Computed values

Within optB86b-vdW, hexagonal NaICl₂ (P6₃/mmc) is found to have a mean electron mass of 0.58 electron masses. Within GLLB-SC, monoclinic Sc₂SbAsS₆ (Pm) is found to have a mean electron mass of 0.74 electron masses.